Computed values

Compound	Symmetry	Functional	Computed energy band gap [eV]
ordered WSe0.75Te1.25	#8	DFT-HSE06	1.23